Ba8OS7 (P-3m1) by DFT (r2SCAN) => alloy formation enthalpy from the P63/mmc parent compounds BaO and BaS 57.58 meV/atom